Calculated properties

compound	case	theory	remark	C 1s BE shift relative to C bonded to 3 H and C in isolated gas-phase IPA, 2-atom average [eV]	initial-state part of the C 1s shift (relative to C bonded to 3 H and C in gaseous iPrOH, a mean over 2 such atoms) [eV]	final-state (screening) part of the C 1s shift (relative to C bonded to 3 H and C in gaseous iPrOH, a mean over 2 such atoms) [eV]
pristine AlN (10-10) facet	C atom (in C3H7O; bonded to 3 H and C; C-C 1.54 Å) of reacted iPrOH (split into C3H7O (on Al) and H (on N)), coverage 1.08 per nm²	r2SCAN ΔSCF on r2SCAN+rVV10 geometries	not checked against measurements; other products may be lower	-1.03	0.73	-1.76